Computed values

GGA-PBEsol run on LaMnPtGe2 (I-4m2), -1% biaxial strain in the (001) plane finished: relative change in the (001) interplanar spacing = 0.988 %
r²SCAN run on Hf2TiRu (P4/mmm), -1.5% biaxial strain in the (001) plane finished: relative change in the (001) interplanar spacing = 1.592 %
HSE run on tetragonal Hg2Zn5S7 (mercury zinc sulfide) (#119), biaxial ε_∥ = -3%, (001) plane finished: relative change in the (001) interplanar spacing = 3.612 %
r²SCAN run on tetragonal Hg2 In1 Li1 S2 Se2 (#81), biaxial ε_∥ = +1%, (001) plane finished: relative change in the (001) interplanar spacing = -1.393 %
HSE run on tetragonal magnesium germanium diphosphide (MgGeP2) (#122), biaxial ε_∥ = +1%, (001) plane finished: relative change in the (001) interplanar spacing = -1.358 %
r²SCAN run on tetragonal Sc-Ti-Ni-Pd compound Sc2Ti2Ni7Pd5 (#121), biaxial ε_∥ = -3%, (001) plane finished: relative change in the (001) interplanar spacing = 3.369 %
GGA-PBEsol run on tetragonal UCuP2 (uranium copper phosphide) (#139), biaxial ε_∥ = +4.5%, (001) plane finished: relative change in the (001) interplanar spacing = -5.745 %
r²SCAN run on tetragonal V3B2 (vanadium boride) (#127), biaxial ε_∥ = +1.6%, (001) plane finished: relative change in the (001) interplanar spacing = -1.002 %
GGA-PBEsol run on tetragonal AgNi2VS4 (silver nickel vanadium sulfide) (#111), biaxial ε_∥ = +2%, (001) plane finished: relative change in the (001) interplanar spacing = -1.112 %
r²SCAN run on TiNi2Pt (P4/mmm), +3% biaxial strain in the (001) plane finished: relative change in the (001) interplanar spacing = -3.202 %
HSE run on zircon-type scandium orthovanadate (#141), biaxial ε_∥ = +3%, (001) plane finished: relative change in the (001) interplanar spacing = -1.823 %
r²SCAN run on Cr4Al3 (I4/mmm), -1.6% biaxial strain in the (001) plane (remark: doubtful) finished: relative change in the (001) interplanar spacing = 1.260 %
HSE run on tetragonal magnesium orthogermanate (Mg2GeO4) (#122), biaxial ε_∥ = -1.5%, (001) plane finished: relative change in the (001) interplanar spacing = 1.705 %
r²SCAN run on tetragonal Sc-Zr-Ag compound Sc4ZrAg (#123), biaxial ε_∥ = +0.8%, (001) plane finished: relative change in the (001) interplanar spacing = -0.930 %
r²SCAN run on tetragonal Cr-Rh-Pb compound CrRh2Pb (#139), biaxial ε_∥ = -1%, (001) plane finished: relative change in the (001) interplanar spacing = 1.127 %